We ran r²SCAN on CsCl-type GdCd and found that its net magnetic moment is 3.93 μB/atom.
When lithium titanium nitride (LiTi3N4) [Cmmm, orthorhombic] is calculated with r²SCAN, the net magnetic moment is 0.00 μB/atom.
When HgCdTeS [Pna21, orthorhombic] is calculated with r2SCAN+rVV10, the net magnetic moment is 0.00 μB/atom.
We ran r2SCAN+rVV10 on NbSe2Br2 [P-1] and found that its net magnetic moment is 0.00 μB/atom.
When the Y-Ir-Al compound Y2IrAl8 [P4/mmm, tetragonal] is calculated with r²SCAN, the net magnetic moment is 0.00 μB/atom.
We ran r2SCAN+U+rVV10 on magnesium iron oxide (Mg4FeO5) [C2/m, monoclinic] and found that its net magnetic moment is 0.00 μB/atom.
When indium aluminum oxide (InAlO3) [R-3, rhombohedral] is calculated with r²SCAN, the net magnetic moment is 0.00 μB/atom.
We ran r²SCAN on Li2MgGeO4 [Pc] and found that its net magnetic moment is 0.00 μB/atom.
When Sc3Ni2In4H [P-6] is calculated with r²SCAN, the net magnetic moment is 0.00 μB/atom.
We ran r2SCAN+rVV10 on CsTmZnSe3 [Cmcm] (remark: 4f moments left out) and found that its net magnetic moment is 0.00 μB/atom.
We ran HSE on Cu2ZnSnTe2Se2 [C2] and found that its net magnetic moment is 0.00 μB/atom.
We ran optB86b-vdW on InAsSe [Pnma, orthorhombic] and found that its net magnetic moment is 0.00 μB/atom.
When lanthanum platinum boride (La2Pt4B) [P21/m, monoclinic] is calculated with GGA-PBEsol, the net magnetic moment is 0.00 μB/atom.
We ran r²SCAN on vanadium ruthenium silicide (VRu4Si3) [P4/mmm, tetragonal] and found that its net magnetic moment is 0.00 μB/atom.
When scandium titanium nitride (Sc5Ti3N8) [R-3m, rhombohedral] is calculated with GGA-PBEsol, the net magnetic moment is 0.00 μB/atom.
When CuNb2CS2 [P3m1, trigonal] is calculated with r²SCAN, the net magnetic moment is 0.00 μB/atom.
We ran r2SCANh on lead holmium telluride (PbHo5Te5) [C2/m, monoclinic] (remark: 4f moments left out) and found that its net magnetic moment is 0.00 μB/atom.
When Sc3Zr2Sb3 [P63/mcm] is calculated with r²SCAN, the net magnetic moment is 0.00 μB/atom.
When SbO(AsO4) [P212121, orthorhombic] is calculated with r²SCAN, the net magnetic moment is 0.00 μB/atom.
When the Pt-Hg-Bi compound Pt2HgBi [P-6m2, hexagonal] is calculated with r2SCAN+rVV10, the net magnetic moment is 0.00 μB/atom.
We ran r²SCAN on Si2Se [P2/c] and found that its net magnetic moment is 0.00 μB/atom.
We ran r²SCAN on pyrochlore thallium iridate and found that its net magnetic moment is 0.18 μB/atom.
When In2AsS [P4/mmm, tetragonal] is calculated with r2SCAN+rVV10, the net magnetic moment is 0.00 μB/atom.
We ran r²SCAN on yttrium thorium oxide (Y3ThO6) [P21/m, monoclinic] and found that its net magnetic moment is 0.00 μB/atom.